{"formula": "Mg3AuN", "sg": "Pm-3m, no. 221", "case": "neutral Va_N center, cell size N_atoms = 40", "xc": "HSE06", "remark": "doubtful", "average DOS within approximately ±0.4 eV of the Fermi level [states/eV per atom]": 0.282}
{"formula": "SrRh6GeAs3", "sg": "P-6m2, no. 187", "case": "neutral Va_Rh center (11-fold site), cell size N_atoms = 33", "xc": "PBEsol", "average DOS within approximately ±0.4 eV of the Fermi level [states/eV per atom]": 0.461}
{"formula": "Mg4RhGa", "sg": "I4/mcm, no. 140", "case": "Pb_Ga center, 1 out of 4", "xc": "r2SCAN", "average DOS within approximately ±0.4 eV of the Fermi level [states/eV per atom]": 0.351}
{"formula": "NbMo3Se7Te", "sg": "P1", "xc": "rev-vdW-DF2", "average DOS within approximately ±0.4 eV of the Fermi level [states/eV per atom]": 0.372}
{"formula": "RuNbO4", "sg": "P-421m, no. 113", "case": "Se_O center (next to 1 Nb and 2 Ru), 1 out of 16", "xc": "MS1", "average DOS within approximately ±0.4 eV of the Fermi level [states/eV per atom]": 0.309}
{"formula": "CaRhNiSi2", "sg": "I-4m2", "case": "neutral O interstitial, 25-atom cell", "xc": "r2SCAN", "average DOS within approximately ±0.4 eV of the Fermi level [states/eV per atom]": 0.476}
{"formula": "Bi3AsSe2", "sg": "C2/c", "xc": "PBEsol", "average DOS within approximately ±0.4 eV of the Fermi level [states/eV per atom]": 0.521}
{"formula": "BaSrFeO4", "sg": "Cmcm", "case": "neutral H interstitial, 28-atom cell", "xc": "r2SCAN", "remark": "doubtful: the cells may differ in a second way, such as a distortion that only some of them made, so their differences needn't come from the stated change", "average DOS within approximately ±0.4 eV of the Fermi level [states/eV per atom]": 0.083, "DOS spin polarization near EF [%]": 42.94, "net spin magnetization integrated over the cell [μ_B]": 16.89}